{"compound": "amorphous HfO2 with 6.7 OH per nm²", "system": "reaction O-H* + Mo(cht)(CO)3 → O-Mo(CO)3(cht·H)* (Mo(cht)(CO)3 = tricarbonyl(cycloheptatriene)molybdenum), 1.19 nm² cell", "method": "r2SCAN+rVV10", "remark": "not checked against measurements; one patch of a glass that a learned potential made", "reaction energy (from the separated reactants to the adsorbed products, with the surface annealed) [eV]": -0.64}
{"compound": "TiN(100) (clean surface)", "system": "reaction WOCl4 → WOCl3* + Cl* at a full inhibitor layer of butanethiol (bound by BuSH → C4H9S* + ½ H2; 5.6 per nm²), less one molecule per cell,, cell footprint 1.78 nm²", "method": "optB88-vdW//r2SCAN+rVV10", "remark": "not checked against measurements; a product has no bond to the surface, and might desorb; other bonds change too; the inhibitors move aside, over an unknown barrier; the reference layer relaxed to a lower form", "reaction energy (from the separated reactants to the adsorbed products) [eV]": -0.66}
{"compound": "bare Ru(0001)", "system": "reaction CoCp2 → Co(C5H5)* + C5H5* (CoCp2 = bis(cyclopentadienyl)cobalt) at a full inhibitor layer of butanethiol (bound by BuSH → C4H9S* + ½ H2; 5.7 per nm²), 1.57 nm² cell, gas at 10 Pa", "method": "transition-state theory on optB88-vdW//r2SCAN+rVV10", "remark": "not checked against measurements; from a constrained structure, not a true saddle; the final products' energy is unknown; the inhibitors move aside, over an unknown barrier; with estimated vibrations", "log10 of the net rate per site in s⁻¹, ignoring competing reactions (150 °C)": -52.1, "log10 of the net rate per site in s⁻¹, ignoring competing reactions (250 °C)": -42.3, "log10 of the net rate per site in s⁻¹, ignoring competing reactions (350 °C)": -35.7}
{"compound": "amorphous SiO2 surface bearing 4.1 OH groups per nm²", "system": "reaction C4H7O2* + H2 → nPrCOOH + H* at a full inhibitor layer of butanoic acid (bound by nPrCOOH + OH* → C4H7O2* + H2O; 3.4 per nm²), 1.45 nm² supercell, gas pressure 10 Pa", "method": "transition-state theory on rev-vdW-DF2//r2SCAN+rVV10", "remark": "r2SCAN+rVV10 missed its lab check on layers' densities and losses; a lower path may exist; one patch of a glass that a learned potential made; the saddle covers only part of the step; the slab has a lower form", "Arrhenius activation energy of the reaction from the adsorbed state (250 °C) [eV]": 1.50, "log10 of the rate constant of the reaction from the adsorbed state in s⁻¹ (250 °C)": -4.7, "log10 of the reverse rate constant in s⁻¹ (250 °C)": 5.3, "log10 of the reaction probability per collision (250 °C)": -17.2}